compound  case  method  remark  precursor-state adsorption energy before reaction (negative = bound) [eV]  E(separated products) − E(separated reactants) [eV]  reaction energy ΔE, separated reactants → adsorbed products (before desorption) [eV]  desorption energy of the gas-phase product [eV]
H-passivated Si(001)-(2×1) with −1.5% biaxial in-plane strain  reaction PH3(g) + H* → PH2* + H2(g) (exchange with a surface group; the two bonds swap partners) at a surface Si atom, surface cell area 2.29 nm²  r2SCAN+rVV10  not checked against measurements  -0.18  -0.27  -0.30  0.03